Calculated properties

ωB97X-D3(BJ) predicts that gaseous BaS⁻ (doublet, anion of: barium monosulfide) has a Ba–S interatomic distance of 2.543 Å.